Computed values

## baddeleyite-type hafnium oxide, complex of hafnium-site lanthanum and hafnium-site tungsten, charge -1, spin 1, about C1 symmetry, nucleus: Hf with 7 O at 1.98 to 2.35 Å, 3.46 Å from the atom with the most spin
HSE06 results
N↑ − N↓ in the atom's Voronoi cell: 0.012 electrons
integrated d spin density inside the atomic PAW sphere: 0.012 electrons

## diamond-cubic germanium, complex of a substitutional carbon atom and a germanium vacancy, at the measured lattice, charge -1, spin 1/2, about Cs symmetry, nucleus: Ge with 4 Ge at 2.44 to 2.48 Å, 3.55 Å from the atom with the most spin
DD-PBE0 on HSE06 geometries results
remark: sensitive to the k-mesh
N↑ − N↓ in the atom's Voronoi cell: 0.038 electrons

## 4H-silicon carbide, complex of silicon-site boron and carbon-site sulfur, 4H polytype, charge 0, spin 1/2, on the hexagonal site of C and the hexagonal site of Si, about Cs symmetry, nucleus: Si with 4 C at 1.88 to 1.90 Å, 2.83 Å from the atom with the most spin
r2SCAN on HSE06 geometries results
remark: the cell is far too small for this state; sensitive to the k-mesh
N↑ − N↓ in the atom's Voronoi cell: 0.049 electrons

## cubic Y2O3 [Ia-3], Ge on Y's site next to Hf on Y's site, charge -1, spin 1/2, on the Y site with 6 O at a mean 2.28 Å and the Y site with 6 O at a mean 2.28 Å, about C1 symmetry, nucleus: Y with 6 O at 2.27 to 2.33 Å, 3.3 Å from the atom with the most spin
r2SCAN on HSE06 geometries results
N↑ − N↓ in the atom's Voronoi cell: 0.056 electrons

## w-aluminum nitride, complex of aluminum-site scandium and aluminum-site titanium, charge 0, spin 1/2, about Cs symmetry, nucleus: Sc with 4 N at 2.03 to 2.09 Å, part of the defect, 3.12 Å from the atom with the most spin
DD-PBE0 on HSE06 geometries results
N↑ − N↓ in the atom's Voronoi cell: 0.031 electrons

## HZO (HfZrO₄) [Pc], complex of hafnium-site tungsten and hafnium-site yttrium, polar orthorhombic phase, Hf and Zr in alternate (001) planes, charge -1, spin 1, about C1 symmetry, nucleus: Zr with 7 O at 2.05 to 2.24 Å, 3.43 Å from the atom with the most spin
PBEsol on HSE06 geometries results
N↑ − N↓ in the atom's Voronoi cell: 0.012 electrons

## zinc-blende SiGe, complex of germanium-site phosphorus and interstitial oxygen, an ordered alloy, charge 0, spin 1/2, about Cs symmetry, nucleus: Si with 4 Ge at 2.40 to 2.41 Å, 5.98 Å from the atom with the most spin, mean of 2 alike
PBEsol on HSE06 geometries results
remark: this charge is never the stable one; probably depends on the cell's size; sensitive to the k-mesh
N↑ − N↓ in the atom's Voronoi cell: 0.016 electrons

## diamond cubic silicon [Fd3̄m], interstitial rhodium, charge +1, spin 1, about Td symmetry, nucleus: Si with 4 Si at 2.35 Å, 5.93 Å from the atom with the most spin, mean of 12 alike
HSE06 results
N↑ − N↓ in the atom's Voronoi cell: 0.004 electrons
p-orbital spin population in the atom's PAW sphere: 0.002 electrons